According to HSE06+D3, IAtCl2 in P-1 (at 1 GPa) has a d_max from I to its first coordination shell of 2.535 Å and a dilatation ΔV/V of -12.31 %.